Simulation summary

compound, symmetry, theory, result
CrTeBr, "P3m1, No. 156", r2SCAN+rVV10, m(Cr) 3.16 μB; m(Te) -0.23 μB
NpNaK2O4, "P2/m, No. 10", DFT-r2SCAN, m(Np) 1.73 μB
Zr3Mn3S8, "R-3m, No. 166", DFT-r2SCAN, m(Zr) -0.13 μB
PtPd15Ni4, "P4/mmm, No. 123", DFT-r2SCAN, m(Pt) 0.30 μB
CrFeMnSe4, "P4122, No. 91", DFT-r2SCAN, m(Mn) 4.06 μB; m(Fe) -3.72 μB; m(Cr) 2.98 μB
TaNbFe2, Fm-3m, DFT-r2SCAN, m(Ta) -0.36 μB; m(Nb) -0.36 μB; m(Fe) 1.70 μB
PdTi3O, "I4/mcm, No. 140", DFT-r2SCAN, m(Pd) 0.09 μB
PuLiKBr6, "P-31c, No. 163", r2SCAN+rVV10, m(Pu) 4.01 μB; m(Br) -0.04 μB